- gas-phase reaction IrF6 → IrF5 + F: optB88-vdW//PBE0-D3(BJ) (remark: not checked against measurements) ΔH_298K of reaction 371.8 kJ mol⁻¹
- gas-phase silylation Ni(acac)2 + Si2H6 → Ni(SiH3)(acac) + SiH3OC(CH3)(CHC(CH3)(O)), acac: acetylacetonate: r2SCAN-D4//ωB97X-D3(BJ) (remark: not checked against measurements; a ground state's spin is unsure) 298 K reaction enthalpy 109.3 kJ mol⁻¹
- gas-phase reaction HfF4 + NH3 → HfF3(NH2) + HF: r2SCAN-D4//PBE0-D3(BJ) (remark: not checked against measurements) ΔH_298K for the reaction 109.4 kJ mol⁻¹
- the gas-phase abstraction Si(CH3)4 + OH → Si(CH2)(CH3)3 + H2O: CCSD(T)//ωB97X-D3(BJ) 298 K reaction enthalpy -72.1 kJ mol⁻¹
- gas-phase oxidative-addition pathway from PtCl2(CO) + CH3OH to PtH(CH3O)Cl2(CO): CCSD(T)//ωB97X-D3(BJ) (remark: the same calculation in ωB97M-V missed its lab check on transition metals' reaction enthalpies) 298 K reaction enthalpy 43.6 kJ mol⁻¹
- gas-phase reaction Rh(EtCp)(CO)2 → Rh(CO)2 + EtCp: r2SCAN-D4//PBE0-D3(BJ) (remark: not checked against measurements) ΔH_298K of reaction 358.2 kJ mol⁻¹
- gas-phase reaction ZnEtCl → ZnHCl + C2H4: ωB97M(2)//PBE0-D3(BJ) (remark: not checked against measurements) ΔH_298K for the reaction 109.6 kJ mol⁻¹
- the gas-phase reaction ZrI4 + H2O → ZrI3(OH) + HI: r2SCAN-D4//PBE0-D3(BJ) (remark: not checked against measurements) ΔH_298K for the reaction 3.9 kJ mol⁻¹